Calculations on intermetallic MoPt2Ni (space group P4/mmm) with RPA@PBEsol (remark: doubtful: it includes the strain energy of another functional's geometry) yield a ΔEf of -0.23 eV per atom. With DFT-r2SCAN, we obtain for CaBiSbTiO6 (space group R3) a volume per atom of 14.5 Å3/atom. With DFT-PBEsol, we obtain for Ca2VAsO7 (space group Cm) ([100] axis strained uniaxially by +0.5%) an εs of 9.0. With DFT-HSE06, we obtain for Mg6RhIn2 (space group P-62m) (remark: doubtful: it includes the strain energy of another functional's geometry) a ΔEf of -0.28 eV per atom. With DFT-PBEsol, we obtain for SrPbSe2 (strontium lead selenide) (space group R-3m) an electron effective mass m* of 0.20 m_0. With HISS, we obtain for ordered Hg0.5Zn0.5S (space group I-42d) (P = 4.5 GPa) a volume per atom of 21.1 Å3/atom. Calculations on B2PSb (space group R3m) ([0001] axis strained uniaxially by +1%) with DFT-r2SCAN (remark: without LO-TO splitting) yield a highest-frequency Γ mode without LO–TO splitting of 771 1/cm. Calculations on NaLi2Lu3S6 (space group C2/m) with r2SCAN+D4 (remark: doubtful) yield an electron effective mass m* of 0.46 m_0. With SOGGA, we obtain for intermetallic TiNi5 (space group Cmmm) (remark: without LO-TO splitting) a highest-frequency Γ mode without LO–TO splitting of 289 1/cm. With HISS, we obtain for Ga2NSb (space group Pmc2_1) a volume per atom of 18.3 Å3/atom. With DFT-HSE06, we obtain for gallium(III) antimonide-I (sheared by +2.4% between the [001] and [110] axes) a theoretical smallest valence-to-conduction band gap at the same k-point of 0.719 eV. When unstrained GaSb (zinc blende, F-43m) is measured, the band gap is 0.73 eV (300 K, direct). Calculations on BaSr5S2Se4 (space group C2/m) with GW (G0W0 from PBEsol) yield a theoretical bandgap energy of 3.38 eV. With PET-OMat-S (machine-learned potential), we obtain for Ta2Zr2MoP5 (tantalum zirconium molybdenum phosphide) (space group P-6m2) a stiffness matrix element C44 of 141.2 GPa, a VRH Poisson's ratio of 0.246, an aggregate compressional wave velocity VP of 6.021 km s⁻¹, a transverse acoustic velocity vT in polycrystalline form of 3.496 km s⁻¹ and a Debye temperature from elastic constants of 452.7 K. Calculations on PdNiO2 (space group R-3m) (+1% biaxial strain in the (0001) plane, other dimensions held) with r2SCAN+SOC yield a theoretical bandgap energy of 0.00 eV. With r2SCAN+D3(BJ), we obtain for Ta2CdCl6 (tantalum cadmium chloride) (space group C2/m) (remark: doubtful) a DOS near EF (about ±0.2 eV) of 0.248 states/eV per atom. Calculations on Hf2TiSnSe8 (hafnium titanium tin selenide) (space group C2/m) with r2SCAN+D3(BJ) (remark: doubtful: the cell and its end members may not have kept one structure) yield a mixing enthalpy with respect to P-3m1 HfSnSe4 and P-3m1 HfTiSe4 of 25.25 meV per atom.